Simulation summary

We ran DD-r2SCANH on Al3GaSc4N8 (R3m) (using the Sc4InAl3N8 cell parameters) and found that its computed band gap is 1.44 eV.
When FeCo2Rh (I-4m2) (at 4 GPa) is calculated with DFT (PBEsol), the net moment is 1.37 μB per atom.